Calculated properties

compound, space group, case, functional, remark, result
ScZnRhO4, Imma, -0.75% biaxial strain in the (100) plane, r²SCAN, -, lowest optical phonon at the zone centre (negative if imaginary) 124.4 cm⁻¹
tin monoxide, Pmn21, "(001)-plane biaxial strain: +2%, cell clamped out of plane", rVV10, -, lowest optical phonon at the zone centre (negative if imaginary) 93.89 cm⁻¹
titanium, P6/mmm, [0001] axis strained uniaxially by -0.75%, HSE06, -, lowest optical phonon at the zone centre (negative if imaginary) 116.5 cm⁻¹
CsRb2Cl3, P-3m1, -, r²SCAN, -, lowest optical phonon at the zone centre (negative if imaginary) 47.82 cm⁻¹
Hf3InTi2, Cmmm, at a pressure of 1.5 GPa, PBEsol, -, lowest optical phonon at the zone centre (negative if imaginary) 99.47 cm⁻¹
SrZn2, P6/mmm, -, SevenNet-0 (machine-learned potential), -, lowest optical phonon at the zone centre (negative if imaginary) 62.76 cm⁻¹
BaH6Mg2, P4/mmm, -, AM05+SOC, -, lowest optical phonon at the zone centre (negative if imaginary) 155.6 cm⁻¹
ordered In0.2Al0.8As0.2Sb0.8, R3m, -, PBEsol, -, lowest optical phonon at the zone centre (negative if imaginary) 29.58 cm⁻¹
InMgPd2, Fm-3m, lattice fixed to that of TiPd2In, PET-OMat-S (machine-learned potential), -, lowest optical phonon at the zone centre (negative if imaginary) 103.3 cm⁻¹
Rh3Sn, I4/mmm, -, r²SCAN, -, lowest optical phonon at the zone centre (negative if imaginary) 122.6 cm⁻¹
GaMnRh2, Fm-3m, [001] axis strained uniaxially by -0.75%, PBEsol, -, lowest optical phonon at the zone centre (negative if imaginary) 188.9 cm⁻¹
Co2ILiO6, R3, -, SevenNet-0 (machine-learned potential), doubtful: it relaxed to a cell whose proportions differ from the given one's by over 8%, lowest optical phonon at the zone centre (negative if imaginary) 114.9 cm⁻¹
SiSSe, Ima2, -, rVV10, doubtful: it relaxed to a cell whose proportions differ from the given one's by over 8%, lowest optical phonon at the zone centre (negative if imaginary) 66.03 cm⁻¹
ordered Ba0.25Ca0.75Sn2, R32, -, PET-MAD-S 1.6 (machine-learned potential), -, lowest optical phonon at the zone centre (negative if imaginary) -69.17 cm⁻¹
GdO4Sb, P2/c, -, PBEsol, -, lowest optical phonon at the zone centre (negative if imaginary) 102.8 cm⁻¹
Ir8PdPt, P4/m, -, HSE06, -, lowest optical phonon at the zone centre (negative if imaginary) 116.2 cm⁻¹
Al2HfZn3, P4/mmm, -, PET-MAD-S 1.6 (machine-learned potential), -, lowest optical phonon at the zone centre (negative if imaginary) 103.5 cm⁻¹
Sb4S5, P21, at 1 GPa, r²SCAN+D3(BJ), -, lowest optical phonon at the zone centre (negative if imaginary) 27.71 cm⁻¹
Hf2S4Se2Ti, P-3m1, -, rVV10, -, lowest optical phonon at the zone centre (negative if imaginary) -51.66 cm⁻¹
B3InP2Sb2, P-4m2, -, HSE06, -, lowest optical phonon at the zone centre (negative if imaginary) 78.04 cm⁻¹
In3Pd2, P-3m1, (0001) in-plane biaxial strain of -0.8%, HSE06, -, lowest optical phonon at the zone centre (negative if imaginary) 90.26 cm⁻¹
zinc silicon nitride, R-3m, [0001] axis strained uniaxially by +2.4%, PBEsol, -, lowest optical phonon at the zone centre (negative if imaginary) 57.83 cm⁻¹; mean lattice thermal conductivity at 300 K 9.969 W/(m K); lattice thermal conductivity across the c axis at 300 K 13.36 W/(m K); mean lattice thermal conductivity at 300 K with a single isotope of each element 10.11 W/(m K)
γ′-trinickel aluminide, -, [001] axis strained uniaxially by +2%, optB86b-vdW, -, lowest optical phonon at the zone centre (negative if imaginary) 197.6 cm⁻¹
Ga2PoTe4, I4/m, -, LDA, -, lowest optical phonon at the zone centre (negative if imaginary) 62.98 cm⁻¹
Cu2PtNiAl2, P4mm, -, PET-OMat-S (machine-learned potential), -, lowest optical phonon at the zone centre (negative if imaginary) 98.48 cm⁻¹
TaCr2, Fd-3m, -, PBEsol, -, lowest optical phonon at the zone centre (negative if imaginary) 154.0 cm⁻¹
Al5GaSb6, P3m1, -, PBEsol, -, lowest optical phonon at the zone centre (negative if imaginary) 30.64 cm⁻¹; mean lattice thermal conductivity at 300 K 31.61 W/(m K); lattice thermal conductivity across the c axis at 300 K 34.91 W/(m K); mean lattice thermal conductivity at 300 K with a single isotope of each element 32.11 W/(m K)
zirconium molybdate, C2/c, [001] axis strained uniaxially by -2.25%, PBEsol, -, lowest optical phonon at the zone centre (negative if imaginary) 61.57 cm⁻¹; mean electronic relative permittivity 4.995; long-wavelength refractive index (mean over directions) 2.235
Al2N, R-3m, -, rVV10, -, lowest optical phonon at the zone centre (negative if imaginary) 81.27 cm⁻¹
CaF6HgMg, Imm2, -, r²SCAN, -, lowest optical phonon at the zone centre (negative if imaginary) 17.27 cm⁻¹; mean electronic relative permittivity 2.521; long-wavelength refractive index (mean over directions) 1.588
CNNb2Ta2, P3m1, (11-20) in-plane biaxial strain of +2%, PET-OMat-S (machine-learned potential), -, lowest optical phonon at the zone centre (negative if imaginary) 46.90 cm⁻¹
N3Y2Zr, I4/mmm, -, r²SCAN, -, lowest optical phonon at the zone centre (negative if imaginary) 166.8 cm⁻¹